Task: estimate the PBEsol result for ZrMgN2 [Pnma, no. 62].
Answer: formation energy from the elements -1.43 eV atom⁻¹

Task: estimate the r2SCAN result for the In3Ag2 (100) surface [P4/mbm, no. 127] (7.5 Å thick film).
Answer: work function 4.28 eV

Q: What does TM give for the BaNCOI (001) surface [Pnma, no. 62] (5.9 Å thick film)?
A: The electron affinity χ is 2.11 eV.

Q: What does WC give for the (100) surface of Tl2HgSiSe4 [I-42m] (11.9 Å film)?
A: The ionisation energy is 5.37 eV.

Task: estimate the r2SCAN result for Cu_Pd in BiPdDy [F-43m, no. 216] (substituted fraction x = 1/8) (remark: doubtful: it includes the strain energy of another functional's geometry).
Answer: substitutional energy -2.14 eV

Task: estimate the r2SCAN result for neutral V_Y in ScY3La3Se8 [R-3m, no. 166] (30 atoms/cell).
Answer: mean outward displacement of first-shell atoms from the defect site 0.017 angstrom and maximum atomic displacement in the host lattice 0.061 angstrom

Q: What does HSE06 give for a (11-20) film of CaNiSi2 (about 8 Å thick (on the ordered crystal's own axes), with La for the outermost Ca)?
A: The computed band gap is 0.00 eV.

Task: estimate the r2SCAN+SOC result for Y_Hf (site 4 of 4) in Hf7C3 [R-3m, no. 166] (substituted fraction x = 1/28) (remark: doubtful: it includes the strain energy of another functional's geometry).
Answer: substitutional energy 1.04 eV

Task: estimate the LDA result for Mn substituting for Si in SnGe6Si [Cm] (1 in 4).
Answer: N(E) within ~0.4 eV of EF 0.139 states/eV per atom, spin polarization near the Fermi level -3.80 %, net magnetic moment of the simulation cell (spin only) 3.422 μB and largest local magnetic moment (spin contribution) 3.743 μB

Q: What does r2SCAN give for clinopyroxene FeCaGe2O6?
A: The V/N is 12.0 A^3/atom.

Q: What does MS-B86bl give for Ga_Zn in ZnCuAs [F-43m, no. 216] (substituted fraction x = 1/8)?
A: The N(E) within ~0.4 eV of EF is 0.247 states/eV per atom.

Q: What does r2SCAN give for neutral V_In (site 1 of 4) in In9Mg2Sr [P4/mmm, no. 123] (24 atoms/cell)?
A: The mean outward displacement of first-shell atoms from the defect site is -0.009 angstrom and the maximum atomic displacement in the host lattice is 0.048 angstrom.

Q: What does r2SCAN+SOC give for the InPtMg (100) surface [I4mm, no. 107] (15.6 Å thick film)?
A: The surface energy per unit area is 1.20 J m-2.

Task: estimate the N12-SX result for the Zn2Ag2TeO6 (010) surface [C2/m, no. 12] (4.6 Å thick film).
Answer: ionisation energy 5.93 eV

Q: What does PBEsol give for a (11-20) slab of PdBa2Ge (ca. 9 Å thick, in the ordered crystal's own setting, outermost Pd sites occupied by Pt)?
A: The N(E) within ~0.2 eV of EF is 0.960 states/eV per atom.

Task: estimate the HISS+SOC result for NiBaGe [Pnma, no. 62].
Answer: N(E) within ~0.4 eV of EF 0.402 states/eV per atom

Task: estimate the r2SCAN result for Ge_Si (10-fold site) in Y5Si3 [Fmmm, no. 69] (substituted fraction x = 1/12) (remark: doubtful: the cells may differ in a second way, such as a distortion that only some of them made, so their differences needn't come from the stated change).
Answer: average bond length at the dopant site (10 nearest neighbors) 3.223 angstrom

Task: estimate the HSE06 result for the Al3PAsSb (110) surface [C222_1, no. 20] (11.0 Å thick film).
Answer: computed direct gap Eg,dir 1.067 eV

Q: What does r2SCAN give for Al7GaP7As [Cm, no. 8]?
A: The unit cell dimension a is 25.50 angstrom, the length of lattice vector b is 3.890 angstrom and the unit cell dimension c is 6.735 angstrom.

Q: What does HSE06 give for Cs4CrSe3S [Cm]?
A: The ρ_calc is 3.870 g cm⁻³, the mean nearest-neighbour (NN) spacing is 2.857 angstrom, the unit cell dimension a is 10.16 angstrom, the length of lattice vector b is 10.24 angstrom, the unit cell dimension c is 8.564 angstrom and the β (conventional cell) is 124.9 degrees.

Q: What does PBEsol give for the InZnAuSc (110) surface [F-43m, no. 216] (4.7 Å thick film)?
A: The surface energy per unit area is 1.04 J m-2.

Task: estimate the HSE06 result for the ZnPt2Sc (110) surface [P4/mmm, no. 123] (9.3 Å thick film).
Answer: N(E) within ~0.2 eV of EF 0.243 states/eV per atom

Task: estimate the r2SCAN result for a sheet of Pt3S2TeSe3 (remark: doubtful).
Answer: ionisation energy 5.78 eV

Task: estimate the HISS result for Ag2YSi2 [I4/mmm, no. 139].
Answer: N(E) within ~0.4 eV of EF 0.178 states/eV per atom

Task: estimate the r2SCAN result for Fe3B2 [P4/mbm, no. 127] (remark: doubtful).
Answer: Voigt–Reuss–Hill shear modulus 159.8 GPa, Hill-averaged Young's modulus 389.8 GPa, c11 457.0 GPa, c12 122.3 GPa, c13 148.5 GPa and c33 344.3 GPa

Q: What does BEEF-vdW give for the (101) surface of NiAuSn4 [P4/mmm] (11.2 Å film) (remark: doubtful: it includes the strain energy of another functional's geometry)?
A: The surface energy per unit area is 0.38 J m-2.

Task: estimate the LDA result for Al_Si (4-fold site) in ZnIr4Ca2Si3 [P-4m2, no. 115] (substituted fraction x = 1/9) (remark: doubtful: it includes the strain energy of another functional's geometry).
Answer: substitutional energy 0.05 eV

Task: estimate the HSE06 result for P substituting for Sb (6-fold site) in a sheet of Bi2Sb2S3Se3 (1 in 12).
Answer: computed largest spacing between adjacent energy levels near the Fermi level 1.562 eV and computed E_gap (HOMO-LUMO) 1.562 eV

Task: estimate the r2SCAN+D3(BJ) result for ZnPS3 [P-1, no. 2] (remark: doubtful).
Answer: hole eff. mass (directional harmonic avg.) 1.072 m_0

Task: estimate the r2SCAN result for a neutral Sr vacancy (site 1 of 2) in Sr3TiFe2O9 [P-3m1] (45-atom cell) (remark: doubtful).
Answer: spin polarization near the Fermi level 25.95 %

Q: What does LAK give for neutral V_Si (site 2 of 6) in SnSi6C [P3m1, no. 156] (32 atoms/cell)?
A: The N(E) within ~0.4 eV of EF is 0.179 states/eV per atom.

Q: What does TPSS give for Ta2NbB6 [P-31m]?
A: The N(E) within ~0.4 eV of EF is 0.322 states/eV per atom.